{"formula": "Sc4PtNi2Sn intermetallic", "sg": "R-3m", "xc": "MACE-MPA-0 (machine-learned potential)", "lowest optical phonon at the zone centre (negative if imaginary) [cm⁻¹]": -55.39}